DFT results

At the PBEsol on r2SCAN geometries level, the recoil ejection of SiF from the surface of bare buckled-dimer Si(100)-p(2×2) + F (5.1 nm⁻²) (SiF with 3 Si-Si bonds to the surface given a translational kick straight out along the normal, its Si starting 1.51 Å under the highest atom, in a 1.18 nm² cell at 0 K) (remark: the same calculation in r2SCAN missed its lab check on differences between elements' cohesive energies) shows a ΔE for removal of neutral SiF to infinity (all atoms frozen) of 6.02 eV.

At the transition-state theory with Eckart tunneling on PW6B95-D3(BJ)//ωB97X-D3(BJ) level, the gas-phase protolysis Mo((CH3)3CN)2(N(CH3)2)2 + H2O2 → Mo((CH3)3CN)2(N(CH3)2)(OOH) + HN(CH3)2 (remark: the same calculation in ωB97M-V missed its lab check on rates; overstated, as the saddle lies below the reactants) shows a log10 rate constant (cm3 molecule-1 s-1, 100 °C, high-P limit) of -16.5, a log10 rate constant (cm3 molecule-1 s-1, 200 °C, high-P limit) of -16.4, a log10 rate constant (cm3 molecule-1 s-1, 300 °C, high-P limit) of -16.3 and a log10 rate constant (cm3 molecule-1 s-1, 400 °C, high-P limit) of -16.2.

According to r2SCAN+rVV10, the reaction H2O(g) → OH* + H* (dissociative adsorption) at two atoms of one trimer (bare As and bare As) on clean InAs (111)B substrate with the (2×2) surface structure (1.92 nm² surface cell) (remark: not checked against measurements) has a reactant adsorption energy (negative if bound) of -0.31 eV and a reaction energy ΔE, separated reactants → product of 0.40 eV.

At the transition-state theory on PBEsol level, a single In adatom at an A step (with a square microfacet) of Ru(0001) (remark: the same calculation in r2SCAN+rVV10 missed its lab check on barriers) shows a single-path hop rate of a step-attached adatom along the step foot at 25 °C of 410000 s⁻¹, a single-path hop rate of a step-attached adatom along the step foot at 100 °C of 9.4e+06 s⁻¹, a single-path hop rate of a step-attached adatom along the step foot at 250 °C of 3.4e+08 s⁻¹ and a single-path hop rate of a step-attached adatom along the step foot at 400 °C of 2.5e+09 s⁻¹.

At the HSE06 ΔSCF on r2SCAN+rVV10 geometries level, a surface O atom (bonded to 2 H and Al; donating an H bond to Cl, donating an H bond to O; level with the adsorbate-free surface's top heavy atom) beside reacted HCl (split into Cl (with no bond to the surface) and H (on O)) on AlN(0001), with OH on three in four of the top Al atoms and H2O on the rest (coverage 1.00 per nm²) (remark: its lab check passed, but had no case like this; the slab has an unscreened polarization field; the surface is metastable, as it has a lower form; the slab's own field lowers the top's lines by roughly 0.55 eV against the substrate's; other products may be lower) shows an O 1s binding energy (referenced to the vacuum level of the adsorbate-free surface, calibrated to one measured line) of 537.77 eV.

At the harmonic transition-state theory on RPBE//rev-vdW-DF2 level, N₂H₄* → 2 NH₂* on N(CH₃)₂-precovered Mo(110) (4.5 N(CH₃)₂/nm²) (surface cell area 1.12 nm²) (remark: the layer rearranges into a higher form than its reference, and a lower one may exist; the barrier may be too high, as the path starts above the reactants' lowest state; the reactant is unbound in this method, so this means little) shows a log10 of the forward rate constant in s⁻¹ at 200 °C of -0.2, a log10 of the forward rate constant in s⁻¹ at 300 °C of 2.0 and a log10 of the forward rate constant in s⁻¹ at 400 °C of 3.6.

According to PBEsol on HSE06 geometries, a N-on-O substitution adjacent to a N-on-O substitution (NO–NO) in bixbyite Y₂O₃ (charge +3, spin 1/2, about C1 symmetry, nucleus: Y with 5 O at 2.15 to 2.31 Å and 1 N at 2.62 Å, 3.35 Å from the atom with the most spin) has a net spin within the atom's Voronoi cell of 0.017 electrons.

At the r2SCAN+rVV10 level, wurtzite ZnO with Na on 8.33% of the cation sites and Sc on 8.33% of the cation sites (stress-free, one quasi-random Zn40Na4Sc4O48 cell, uniform polarization reversal through the layered hexagonal structure) (remark: not checked against measurements) shows an activation barrier for ferroelectric switching of 48.7 meV per formula unit, an energy difference between the reversed and initial states at fixed dopant positions of 8.9 meV per formula unit and a spontaneous polarization P_s (half the switched charge along c) of 75.7 μC cm⁻².

At the DD-PBE0 on HSE06 geometries level, a Sc-on-Hf substitution adjacent to a Lu-on-Hf substitution (ScHf–LuHf) in monoclinic HfO₂ (P2₁/c) (charge -1, spin 1/2, about C1 symmetry, nucleus: O with 3 Hf at 2.04 to 2.19 Å, 2.71 Å from the atom with the most spin) (remark: this charge is never the stable one; the sign means little, as η is near 1) shows an eQV_zz/h at the ¹⁷O nucleus of -1.57 MHz.

According to r2SCAN on r2SCAN+rVV10 geometries, an O atom (bonded to C, and to Si of the surface) of intact adsorbed dicobalt hexacarbonyl tert-butylacetylene on bare Pnma-NiSi(010) (shortest cell edge along b) (surface concentration Γ = 0.44 nm⁻²) (remark: the thin slab distorts; the surface is metastable, as it has a lower form; partly dissociated, with a bond stretched by over 18%; a bond of the surface opens) has an atoms-in-molecules (AIM) charge on O in the ground state of -1.39 e, a final-state Bader charge of O, including the core-hole charge of -0.87 e and a Bader electrons gained by the adsorbate upon core-hole creation (overestimates the charge transfer) of 0.70.

At the BEEF-vdW on rev-vdW-DF2 geometries level, an ordered monolayer of the carboxylic acid C11H5F17O2 (R-COOH → RCOO* + ½ H2, R = 1H,1H,2H,2H-perfluorodecyl) on pristine (110) face of RuAl (2.28 molecules per square nanometre, with 2 in the computational cell) (remark: this kind of calculation missed its lab check; r2SCAN+rVV10's magnetism here may be an artefact; such changes were mostly too negative) shows a Φ_coated − Φ_uncoated of -0.37 eV.

According to PBE0-D3(BJ)//ωB97X-D3(BJ), the gas-phase dissociative electron attachment e⁻ + VO(OEt)3 → VO(OEt)2 + OEt⁻ (remark: not checked against measurements) has a thermochemical onset at 0 K of 1.96 eV.

At the HSE06 on r2SCAN geometries level, an O atom (bonded to 1 In and 3 Zn; 2.28 Å from the defect) at interstitial H (charge +1; as a hydroxyl; nearest metals Zn at 2.4 Å, Zn at 2.4 Å, Zn at 2.5 Å, Zn at 2.8 Å and Zn at 2.8 Å) in a-In-Zn-O (cation ratio In:Zn = 1:5) (remark: such values missed their lab check; a learned potential made the glass) shows a ¹⁷O quadrupole coupling constant (C_Q) of -3.01 MHz.

According to RPBE on rescaled rev-vdW-DF2 geometries, Sc_Co in CoSi(100) (Co/Si-terminated, site depth 0.9 Å) (Sc does not stay on-site when relaxed) (remark: the same calculation in rev-vdW-DF2 missed its lab check on pure metals) has an energy of the impurity at this site relative to the same kind of site 4.3 Å deep (negative means more stable here) of -2.27 eV.

According to r²SCAN, a free-standing 3.05 nm thick (10-10) film of TaN (P-6m2) (24 atomic layers, unlike faces with the top one Ta-terminated, 300 K, current along [0001], by projection on atomic spheres) has a ballistic conductance projected onto layer 1 from the top (Ta), normalised to the total of 47.9 %, a ballistic conductance projected onto layer 2 from the top (N), normalised to the total of 3.7 %, a ballistic conductance projected onto layer 3 from the top (Ta), normalised to the total of 5.4 %, a ballistic conductance projected onto layer 4 from the top (N), normalised to the total of 0.7 %, a ballistic conductance projected onto layer 5 from the top (Ta), normalised to the total of 4.3 % and a ballistic conductance projected onto layer 6 from the top (N), normalised to the total of 0.4 %.

At the LAK on r2SCAN geometries level, a Zn atom (bonded to 4 O at 1.95 to 2.06 Å) in a-Ga-Zn-O (cation ratio Ga:Zn = 1:1) (non-defective cell, melt-quench realization 6) (remark: such values missed their lab check; a learned potential made the glass) shows a ⁶⁷Zn NQCC (C_Q) of 7.5 MHz.